Simulation summary

Compound; System; Theory; Remark; Closest approach of the molecule's H to any surface Rh atom [Å]; Height of the precursor's Ru relative to the undisturbed layer's topmost non-H atom [Å]; net Bader charge on the adsorbed molecule [e]
clean rhodium (111) surface; "bis(ethylcyclopentadienyl)ruthenium adsorbed on a full inhibitor layer of (dimethylamino)trimethylsilane (bound by SiMe3(NMe2) → SiC5H14N* + ½ H2; 2.0 per nm²), less one molecule per cell,, 0.99 nm² cell"; r2SCAN+rVV10; "crowded by its periodic images; r2SCAN+rVV10's magnetism here may be an artefact"; 2.63; 0.5; -0.06